Computed values

| Compound | Space group | System | Theory | Remark | ²⁷Al principal hyperfine constant Aii (smallest in magnitude) [MHz] | Intermediate-magnitude principal component of A(²⁷Al) [MHz] | Largest-magnitude principal value of the ²⁷Al hyperfine tensor [MHz] |
|---|---|---|---|---|---|---|---|
| w-AlN | - | Zn-vacancy pair (Zn_Al–V_Al), charge -1, spin 3/2, about Cs symmetry, nucleus: Al with 4 N at 1.87 to 1.89 Å, 3.75 Å from the atom with the most spin, mean of 2 alike | HSE06 | the isotropic part lacks core polarization | -8.14 | -9.14 | -9.31 |
| α-Al2O3 | R-3c | Ru on Al's site, charge +2, spin 3/2, about C3 symmetry, nucleus: Al with 6 O at 1.84 to 1.96 Å, 3.33 Å from the atom with the most spin, mean of 3 alike | HSE06 | the isotropic part lacks core polarization | 0.69 | 0.88 | 3.25 |